{"compound": "freestanding ZrO2 membrane with (110) faces and 7 cation layers, derived from the tetragonal P42/nmc polymorph", "system": "Miller indices referred to a 3.6 × 3.6 × 5.2 Å cell, clean surface", "method": "HSE06 on r2SCAN+rVV10 geometries", "remark": "not checked against measurements", "parent bulk phase energy with the monoclinic (P21/c) bulk set to zero [meV per cation]": 95.3}
{"compound": "a free-standing (001) film of 6 cation layers cut from polar orthorhombic (Pca21) HfO2", "system": "polar axis c, with 1 × (3 O replaced by 2 N) on each face per 26 Å² cell, faces named by its polarization as cut", "method": "PBEsol on r2SCAN+rVV10 geometries", "remark": "not checked against measurements", "parent bulk phase energy with the monoclinic (P21/c) bulk set to zero [meV per cation]": 60.0}
{"compound": "free-standing (211) slab of antipolar orthorhombic (Pbca) Hf0.5Zr0.5O2 with 2 cation layers", "system": "orientation given in the axes of a 10.0 × 5.2 × 5.1 Å cell, Hf planes alternating with Zr planes, both faces clean", "method": "LDA on r2SCAN+rVV10 geometries", "remark": "not checked against measurements", "parent bulk phase energy with the monoclinic (P21/c) bulk set to zero [meV per cation]": 26.8}